ZnHPO4·H2O in P-1 by r2SCAN+rVV10 → formation energy from the elements -1.72 eV per atom
V2NiRh in P4/mmm by r²SCAN → formation energy from the elements -0.31 eV per atom
ordered Hf0.5Zr1.5S3 in C2/m by r²SCAN → formation energy from the elements -1.84 eV per atom
LiTl3Mo2O8 in P63mc by r²SCAN → formation energy from the elements -1.84 eV per atom
SnGaZn2Rh4 in P4/mmm by r²SCAN → formation energy from the elements -0.61 eV per atom
ordered Sc2Mg0.5Zn0.5Pd in R-3m by r²SCAN → formation energy from the elements -0.54 eV per atom
Au3Ba5 in I4/mcm by r²SCAN → formation energy from the elements -0.59 eV per atom
NiBaAs2 in Fmm2 by r²SCAN → formation energy from the elements -0.79 eV per atom
YbMo2Al4 in I4/mmm by r²SCAN → formation energy from the elements -0.37 eV per atom
SnCrTe3 in R-3 by r2SCAN+rVV10 → formation energy from the elements -0.26 eV per atom
TiWCu in P4/nmm by r²SCAN → formation energy from the elements -0.12 eV per atom
Cu3PdHf2 in P4mm by r²SCAN → formation energy from the elements -0.34 eV per atom
U2(C2O4)F6·2H2O in C2/c by r2SCAN+U → formation energy from the elements -2.44 eV per atom
Zn2Ca3Si3 in Cmcm by r²SCAN → formation energy from the elements -0.48 eV per atom
C16H18OS in P-1 by r2SCAN+rVV10 → formation energy from the elements -0.09 eV per atom
Ni4Co4Mn in I4/mmm by r²SCAN → formation energy from the elements -0.02 eV per atom